{"formula": "gallium zinc oxide (amorphous, 1 Ga per 5 Zn)", "case": "H atom (neighbours Zn at 1.67 Å (which has 3 O), Zn at 1.76 Å (3 O); nearest O at 2.90 and 3.04 Å) at an O vacancy holding two H (charge +2; as one H on metal and a hydroxyl; the missing O was bonded to 4 Zn; nearest metals Zn at 1.9 Å, Zn at 1.9 Å, Zn at 2.3 Å, Zn at 2.9 Å and Zn at 3.1 Å)", "xc": "LAK on r²SCAN geometries", "remark": "such values missed their lab check, which had only other elements; a learned potential made the glass", "²H QCC (C_Q) [MHz]": 0.047, "asymmetry parameter of the nuclear quadrupole interaction": 0.69}
{"formula": "amorphous In-Ga-Zn oxide (In:Ga:Zn = 3:2:1)", "case": "H atom (of a hydroxyl; nearest O at 1.001 and 1.53 Å; its O has In at 2.14 Å (which has 5 O), In at 2.20 Å (6 O)) at interstitial H (charge -1; as a hydroxyl; nearest metals Ga at 2.3 Å, In at 2.3 Å, In at 2.6 Å, In at 2.9 Å and Ga at 2.9 Å)", "xc": "HSE06 on r²SCAN geometries", "remark": "such values missed their lab check, which had only other elements; a learned potential made the glass; it may ionize in a larger cell; metals trap two of the electrons, and in HSE06 such forms are almost never as stable as charge +1", "²H QCC (C_Q) [MHz]": 0.184, "asymmetry parameter of the nuclear quadrupole interaction": 0.19}
{"formula": "indium zinc oxide (amorphous, 2 In per 1 Zn)", "case": "H atom (neighbours In at 1.92 Å (which has 4 O), In at 2.03 Å (4 O); nearest O at 2.63 and 2.65 Å) at an O vacancy holding one H (charge +1; as H on metal; the missing O was bonded to 3 In and 1 Zn; nearest metals In at 2.1 Å, Zn at 2.4 Å, In at 2.6 Å, In at 2.7 Å and In at 3.0 Å)", "xc": "DFT (r2SCAN)", "remark": "such values missed their lab check, which had only other elements; a learned potential made the glass; includes a lasting rearrangement of the glass", "²H QCC (C_Q) [MHz]": 0.043, "asymmetry parameter of the nuclear quadrupole interaction": 0.42}
{"formula": "indium zinc oxide (amorphous, 1 In per 2 Zn)", "case": "H atom (neighbours Zn at 1.63 Å (which has 4 O), In at 1.84 Å (4 O); nearest O at 2.54 and 2.59 Å) at an O vacancy with one H 2.6 Å away (charge -1; as H on metal; the missing O was bonded to 2 In and 1 Zn; the metals nearest to the vacant site are Zn at 1.7 Å, In at 1.7 Å, In at 1.9 Å, In at 3.2 Å and Zn at 3.7 Å)", "xc": "DFT (r2SCAN)", "remark": "such values missed their lab check, which had only other elements; a learned potential made the glass; metals trap two of the electrons, and in HSE06 such forms are almost never as stable as charge +1", "²H QCC (C_Q) [MHz]": 0.058, "asymmetry parameter of the nuclear quadrupole interaction": 0.51}
{"formula": "amorphous multicomponent oxide with In, Ga and Zn cations in a mole ratio of 1:4:1", "case": "H atom (of a hydroxyl; nearest O at 0.966 and 2.23 Å; its O has Zn at 2.01 Å (which has 4 O), Ga at 2.01 Å (5 O)) at interstitial H (charge +1; as a hydroxyl; nearest metals Ga at 2.4 Å, Ga at 2.4 Å, Zn at 2.4 Å, Ga at 2.8 Å and Zn at 3.1 Å)", "xc": "DFT (r2SCAN)", "remark": "such values missed their lab check, which had only other elements; a learned potential made the glass", "²H QCC (C_Q) [MHz]": 0.304, "asymmetry parameter of the nuclear quadrupole interaction": 0.04}
{"formula": "amorphous multicomponent oxide with In, Ga and Zn cations in a mole ratio of 2:3:1", "case": "H atom (of a hydroxyl; nearest O at 1.043 and 1.41 Å; its O has Ga at 1.83 Å (which has 4 O), In at 2.15 Å (6 O)) at interstitial H (charge -1; as a hydroxyl; nearest metals Ga at 2.4 Å, Ga at 2.5 Å, In at 2.6 Å, Ga at 2.8 Å and In at 3.2 Å)", "xc": "HSE06 on r²SCAN geometries", "remark": "such values missed their lab check, which had only other elements; a learned potential made the glass; the structure isn't a minimum in HSE06; metals trap two of the electrons, and in HSE06 such forms are almost never as stable as charge +1", "²H QCC (C_Q) [MHz]": 0.114, "asymmetry parameter of the nuclear quadrupole interaction": 0.25}
{"formula": "amorphous multicomponent oxide with In, Ga and Zn cations in a mole ratio of 3:1:1", "case": "H atom (of a hydroxyl; nearest O at 0.969 and 2.29 Å; its O has Zn at 1.94 Å (which has 4 O), In at 2.29 Å (5 O), In at 2.33 Å (6 O)) at interstitial H (charge +1; as a hydroxyl; nearest metals Zn at 2.3 Å, Zn at 2.5 Å, In at 2.6 Å, In at 2.8 Å and In at 2.8 Å)", "xc": "DFT (r2SCAN)", "remark": "such values missed their lab check, which had only other elements; a learned potential made the glass; includes a lasting rearrangement of the glass", "²H QCC (C_Q) [MHz]": 0.288, "asymmetry parameter of the nuclear quadrupole interaction": 0.06}
{"formula": "gallium zinc oxide (amorphous, 2 Ga per 1 Zn)", "case": "H atom (of a hydroxyl; nearest O at 0.992 and 1.64 Å; its O has Ga at 1.92 Å (which has 4 O), Zn at 2.04 Å (4 O), Zn at 2.43 Å (5 O)) at interstitial H (charge -1; as a hydroxyl; nearest metals Zn at 2.3 Å, Ga at 2.4 Å, Ga at 2.5 Å, Ga at 2.7 Å and Ga at 2.8 Å)", "xc": "DFT (r2SCAN)", "remark": "such values missed their lab check, which had only other elements; a learned potential made the glass; metals trap two of the electrons; includes a lasting rearrangement of the glass", "²H QCC (C_Q) [MHz]": 0.207, "asymmetry parameter of the nuclear quadrupole interaction": 0.13}
{"formula": "amorphous multicomponent oxide with In, Ga and Zn cations in a mole ratio of 10:1:1", "case": "H atom (of a hydroxyl; nearest O at 1.017 and 1.53 Å; its O has In at 2.08 Å (which has 3 O), In at 2.21 Å (6 O), In at 2.43 Å (5 O)) at interstitial H (charge -1; as a hydroxyl; nearest metals In at 2.6 Å, In at 2.6 Å, In at 2.7 Å, In at 2.8 Å and In at 3.1 Å)", "xc": "HSE06 on r²SCAN geometries", "remark": "such values missed their lab check, which had only other elements; a learned potential made the glass; it may ionize in a larger cell; metals trap two of the electrons, and in HSE06 such forms are almost never as stable as charge +1", "²H QCC (C_Q) [MHz]": 0.155, "asymmetry parameter of the nuclear quadrupole interaction": 0.07}
{"formula": "amorphous In-Ga-Zn oxide (In:Ga:Zn = 1:3:2)", "case": "H atom (neighbours Zn at 1.56 Å (which has 3 O), Ga at 1.92 Å (4 O); nearest O at 2.34 and 2.48 Å) at interstitial H (charge -1; as H on metal; nearest metals Zn at 1.6 Å, Ga at 1.9 Å, Ga at 2.7 Å, Zn at 2.7 Å and Zn at 3.6 Å)", "xc": "HSE06 on r²SCAN geometries", "remark": "such values missed their lab check, which had only other elements; a learned potential made the glass; usually not the lowest form at this charge", "²H QCC (C_Q) [MHz]": 0.067, "asymmetry parameter of the nuclear quadrupole interaction": 0.36}
{"formula": "amorphous multicomponent oxide with In, Ga and Zn cations in a mole ratio of 2:1:1", "case": "H atom (of a hydroxyl; nearest O at 0.981 and 2.00 Å; its O has Ga at 1.88 Å (which has 4 O), Ga at 1.92 Å (5 O)) at interstitial H (charge +1; as a hydroxyl; nearest metals Ga at 2.4 Å, Ga at 2.6 Å, Ga at 2.8 Å, In at 3.1 Å and Zn at 3.1 Å)", "xc": "HSE06 on r²SCAN geometries", "remark": "such values missed their lab check, which had only other elements; a learned potential made the glass", "²H QCC (C_Q) [MHz]": 0.247, "asymmetry parameter of the nuclear quadrupole interaction": 0.09}
{"formula": "In₂O₃ in the amorphous phase", "case": "H atom (neighbours In at 1.75 Å (which has 4 O); nearest O at 2.56 and 2.69 Å) at an O vacancy with one H 2.8 Å away (charge -1; as H on metal; the missing O was bonded to 4 In; the metals nearest to the vacant site are In at 1.8 Å, In at 2.1 Å, In at 2.1 Å, In at 2.6 Å and In at 3.7 Å)", "xc": "LAK on r²SCAN geometries", "remark": "such values missed their lab check, which had only other elements; a learned potential made the glass; it may ionize in a larger cell; metals trap two of the electrons, and in HSE06 such forms are almost never as stable as charge +1", "²H QCC (C_Q) [MHz]": 0.057, "asymmetry parameter of the nuclear quadrupole interaction": 0.11}
{"formula": "amorphous In-Ga oxide (In:Ga = 2:1)", "case": "H atom (neighbours In at 1.99 Å (which has 4 O), In at 2.11 Å (5 O), In at 2.31 Å (5 O); nearest O at 2.57 and 2.57 Å) at an O vacancy holding one H (charge +1; as H on metal; the missing O was bonded to 4 In; nearest metals In at 2.1 Å, In at 2.1 Å, In at 2.4 Å, In at 2.5 Å and Ga at 3.4 Å)", "xc": "DFT (r2SCAN)", "remark": "such values missed their lab check, which had only other elements; a learned potential made the glass", "²H QCC (C_Q) [MHz]": 0.039, "asymmetry parameter of the nuclear quadrupole interaction": 0.37}
{"formula": "indium gallium oxide (amorphous, 1 In per 5 Ga)", "case": "H atom (of a hydroxyl; nearest O at 1.043 and 1.44 Å; its O has Ga at 1.88 Å (which has 4 O), Ga at 1.89 Å (5 O)) at interstitial H (charge +1; as a hydroxyl; nearest metals Ga at 2.3 Å, Ga at 2.6 Å, Ga at 2.8 Å, Ga at 2.8 Å and Ga at 2.8 Å)", "xc": "LAK on r²SCAN geometries", "remark": "such values missed their lab check, which had only other elements; a learned potential made the glass", "²H QCC (C_Q) [MHz]": 0.113, "asymmetry parameter of the nuclear quadrupole interaction": 0.10}
{"formula": "indium zinc oxide (amorphous, 1 In per 5 Zn)", "case": "H atom (of a hydroxyl; nearest O at 0.988 and 2.84 Å; its O has Zn at 2.01 Å (which has 4 O), Zn at 2.09 Å (4 O), In at 2.24 Å (5 O); H at 1.50 Å) at two interstitial H from a split H2 (charge 0; as one H on metal and a hydroxyl; the metals nearest to either H are Zn at 1.6 Å, Zn at 2.4 Å, Zn at 2.5 Å, In at 2.6 Å and In at 2.7 Å)", "xc": "DFT (r2SCAN)", "remark": "such values missed their lab check, which had only other elements; a learned potential made the glass; includes a lasting rearrangement of the glass", "²H QCC (C_Q) [MHz]": 0.229, "asymmetry parameter of the nuclear quadrupole interaction": 0.01}